* K3Lu2Zn5Ge5 (P-6m2): DFT (r2SCAN) intermediate-to-minimum plasma frequency ratio 10.7
* Ba3Pt2Bi2I (No. 166): r2SCAN+rVV10 intermediate-to-minimum plasma frequency ratio 10.2